When SiCl2I2 on Si-terminated MnP-type RhSi(011), axes b < a < c is calculated with optB88-vdW//rev-vdW-DF2 (remark: the same calculation in rev-vdW-DF2 missed its lab check), the E_ad (negative = bound) is -0.95 eV and the E_f (vs. HCl(g), SiH4(g), HI(g), H2(g)) is -3.90 eV.
We ran HSE06-D3//r2SCAN+rVV10 on adsorbed TaCl5 on β-Si3N4(0001) with surface densities of 6.0 nm⁻² NH2 and 6.0 nm⁻² NH (molecular adsorption, coverage 0.67 nm⁻²) (remark: not checked against measurements; a bond of the surface opens) and found that its energy of adsorption, negative when adsorption is favorable is -1.94 eV.
When MoCl5 on clean anatase TiO2(101) (molecular adsorption, coverage 0.86 nm⁻²) is calculated with RPBE-D3//r2SCAN+rVV10 (remark: not checked against measurements), the energy of adsorption, negative when adsorption is favorable is -1.76 eV.
When NH3 on the fully Si–OH terminated 4H-SiC(0001) surface (molecular adsorption, coverage 1.02 nm⁻²) is calculated with RPA@PBEsol//r2SCAN+rVV10 (remark: not checked against measurements; an idealized termination), the energy of adsorption, negative when adsorption is favorable is -0.32 eV.
We ran HSE06-D3//r2SCAN+rVV10 on hydrogen adatom on the clean Cu2O (111) surface (surface coverage 0.81 /nm²) (remark: not checked against measurements; distant slab atoms move, so it may depend on the cell's size; the surface is metastable, as it has a lower form) and found that its energy of adsorption, negative when adsorption is favorable is -2.09 eV and its E(adsorbate/surface) − E(surface) − ½E(H2) is 0.18 eV.
When HF on Si-CH3-terminated α-cristobalite SiO2(101) (4.9 Si-CH3 per nm²) (molecular adsorption, coverage 0.61 nm⁻²) is calculated with RPA@PBEsol//r2SCAN+rVV10 (remark: not checked against measurements), the energy of adsorption, negative when adsorption is favorable is -0.31 eV.
We ran rev-vdW-DF2 on adsorbed HCHO on Si-terminated Mo3Si(110) (remark: this method missed its lab check) and found that its E_ad (negative = bound) is -1.30 eV and its ΔE_form with CH4, H2O and H2 gases as the energy reference is 1.04 eV.
When atomic F adsorbed on Al-terminated RuAl(100) precovered with 16.7 F per nm² (A = 1.07 nm²) is calculated with optB88-vdW//rev-vdW-DF2 (remark: the same calculation in rev-vdW-DF2 missed its lab check on clean surfaces; the surface itself rearranges; the search may have missed a lower arrangement of the layer), the E_ad (negative = bound) is -4.60 eV and the adsorption energy penalty vs. the clean surface (positive = weaker binding) is 1.37 eV.
When TaCp(CO)4 adsorbed on Si-terminated TaSi2(10-12) is calculated with r2SCAN+rVV10//rev-vdW-DF2 (remark: the same calculation in rev-vdW-DF2 missed its lab check; the surface itself rearranges), the E_ad (negative = bound) is -1.39 eV and the formation energy ΔE_f with respect to solid tantalum and gaseous CH4, H2O and H2 is 13.43 eV.
We ran RPBE-D3//r2SCAN+rVV10 on GeCl4 adsorbed on Si(100)-(2×1), with one H on each dimer atom (coverage 0.85 per nm², intact) (remark: not checked against measurements; at best metastable, as a reacted form is lower in r2SCAN+rVV10) and found that its energy of adsorption, negative when adsorption is favorable is -0.31 eV.
We ran r2SCAN+rVV10//rev-vdW-DF2 on cyclo[C(CH2)CHCHCHCH]* on Ir(211) (remark: the same calculation in rev-vdW-DF2 missed its lab check) and found that its E_ad (negative = bound) is -4.59 eV and its formation energy with CH4(g) and H2(g) as reference states is 4.25 eV.
We ran r2SCAN+rVV10 on EtNH2 adsorbed on bare C54-TiSi2(001) (molecular adsorption, coverage 0.64 nm⁻²) (remark: not checked against measurements; the thin slab distorts; the surface is metastable, as it has a lower form) and found that its energy of adsorption, negative when adsorption is favorable is -1.55 eV.
We ran rev-vdW-DF2 on AlH3(N(CH3)3) adsorbed on Mo(110) (remark: this method missed its lab check; some starts fell apart, so it may be short-lived) and found that its E_ad (negative = bound) is -3.54 eV and its formation energy ΔE_f with respect to solid aluminum and gaseous CH4, NH3 and H2 is -0.94 eV.
We ran optB88-vdW//rev-vdW-DF2 on adsorbed HCHO on Al-terminated Al3Ti(110) (remark: the same calculation in rev-vdW-DF2 missed its lab check) and found that its E_ad (negative = bound) is -1.70 eV and its ΔE_form with CH4, H2O and H2 gases as the energy reference is 0.56 eV.
When H2O adsorbate on a bare m-ZrO2(-111) slab (molecular adsorption, coverage 0.75 nm⁻²) is calculated with RPA+rSE@PBEsol//r2SCAN+rVV10 (remark: not checked against measurements; at best metastable, as a reacted form is lower in r2SCAN+rVV10), the energy of adsorption, negative when adsorption is favorable is -1.28 eV.
We ran RPBE-D3//r2SCAN+rVV10 on P(OEt)3 adsorbed on hydroxylated α-Al2O3(0001), with 15.3 bridging OH per nm² (molecular adsorption, coverage 0.73 nm⁻²) (remark: not checked against measurements) and found that its energy of adsorption, negative when adsorption is favorable is -1.01 eV.
We ran optB88-vdW//rev-vdW-DF2 on atomic I adsorbed on Al-terminated θ-CuAl2(001) precovered with 10.9 F per nm² (A = 1.46 nm²) (remark: the same calculation in rev-vdW-DF2 missed its lab check on clean surfaces; the surface itself rearranges; the layer has a lower arrangement that the search missed; the search may have missed a lower arrangement of the layer; may include a further rebuilding of the surface) and found that its E_ad (negative = bound) is -3.11 eV and its adsorption energy penalty vs. the clean surface (positive = weaker binding) is -0.28 eV.
When Si2Cl6 on an otherwise clean W(110) surface (molecular adsorption, coverage 0.88 nm⁻²) is calculated with r2SCAN+rVV10 (remark: this method missed its lab check; at best metastable, as a reacted form is lower in r2SCAN+rVV10), the energy of adsorption, negative when adsorption is favorable is -0.87 eV.
We ran r2SCAN+rVV10 on atomic Cl adsorbed on fluorinated bixbyite In2O3(111), with 3.4 bridging F per nm² (surface coverage 0.56 /nm²) (remark: not checked against measurements; the gap nearly closes, so it's sensitive to the cell and method) and found that its energy of adsorption, negative when adsorption is favorable is -1.43 eV and its E(adsorbate/surface) − E(surface) − ½E(Cl2) is -0.12 eV.
We ran r2SCAN+rVV10//rev-vdW-DF2 on HCOOH adsorbed on Ru(10-15) precovered with 0.6 cymene per nm² (1.69 nm² cell, cymene: p-cymene) (remark: the same calculation in rev-vdW-DF2 missed its lab check on clean surfaces; an adsorbed state may be short-lived; the search may have missed a lower arrangement of the layer) and found that its E_ad (negative = bound) is -1.66 eV.
We ran HSE06-D3//r2SCAN+rVV10 on DMAC on Cl-capped Ge(111) (one Cl per top Ge) (molecular adsorption, coverage 0.80 nm⁻²) (remark: not checked against measurements; counts from the monomer, though the vapour can be largely dimers) and found that its energy of adsorption, negative when adsorption is favorable is -0.42 eV.
When HI on the γ-TiAl(110) surface terminated by Al is calculated with rev-vdW-DF2 (remark: this method missed its lab check), the E_ad (negative = bound) is -0.29 eV.
When EtI adsorbed on bare monoclinic WO3(001) (molecular adsorption, coverage 0.92 nm⁻²) is calculated with r2SCAN+rVV10 (remark: not checked against measurements), the energy of adsorption, negative when adsorption is favorable is -0.83 eV.
We ran HSE06-D3//r2SCAN+rVV10 on H2 on amorphous HfO2 with 6.7 OH/nm² (molecular adsorption, coverage 0.84 nm⁻²) (remark: not checked against measurements; one small patch, and a learned potential made the glass) and found that its energy of adsorption, negative when adsorption is favorable is -0.15 eV.
We ran r2SCAN+rVV10//rev-vdW-DF2 on CH2NH on the Sc/Si-terminated ScSi(010) surface (c < a < b setting) (remark: the same calculation in rev-vdW-DF2 missed its lab check) and found that its E_ad (negative = bound) is -1.88 eV and its ΔE_form with CH4, NH3 and H2 gases as the energy reference is 0.81 eV.
When adsorbed BF3 on the NH-terminated TiN(111) surface, with NH groups occupying all of the next N positions (molecular adsorption, coverage 1.08 nm⁻²) is calculated with r2SCAN+rVV10 (remark: not checked against measurements; an idealized termination), the energy of adsorption, negative when adsorption is favorable is -0.87 eV.
We ran rev-vdW-DF2 on H2O adsorbed on Rh(111) precovered with 7.0 Cl per nm² (1.01 nm² cell) (remark: this method missed its lab check on clean surfaces) and found that its E_ad (negative = bound) is -0.62 eV and its adsorption energy penalty vs. the clean surface (positive = weaker binding) is -0.12 eV.
When SiH4 on pristine hexagonal wurtzite ZnO(10-10) (molecular adsorption, coverage 0.75 nm⁻²) is calculated with RPA@PBEsol//r2SCAN+rVV10 (remark: not checked against measurements; at best metastable, as a reacted form is lower in r2SCAN+rVV10), the energy of adsorption, negative when adsorption is favorable is -0.31 eV.
When Si2H6 adsorbed on Si-terminated NiSi2(111) precovered with 3.3 acac per nm² (1.54 nm² cell, acac: acetylacetonate) is calculated with RPBE//rev-vdW-DF2 (remark: the same calculation in rev-vdW-DF2 missed its lab check on clean surfaces), the E_ad (negative = bound) is -0.03 eV.
When HfCl4 adsorbed on NH2/NH3-terminated AlN(0001), 3 NH2 and 1 NH3 per 4 top Al atoms (molecular adsorption, coverage 1.00 nm⁻²) is calculated with RPBE-D3//r2SCAN+rVV10 (remark: not checked against measurements; the slab has an unscreened polarization field), the energy of adsorption, negative when adsorption is favorable is -1.36 eV.
When CH3Cl adsorbed on Si-terminated HfSi(210) (axes b < c < a) is calculated with RPBE//rev-vdW-DF2 (remark: the same calculation in rev-vdW-DF2 missed its lab check), the E_ad (negative = bound) is -0.25 eV and the ΔE_form with CH4, HCl and H2 gases as the energy reference is 0.69 eV.
We ran r2SCAN+rVV10 on SnMe4 adsorbed on bare Cu(111) (molecular adsorption, coverage 1.14 nm⁻²) (remark: this method missed its lab check) and found that its energy of adsorption, negative when adsorption is favorable is -0.57 eV.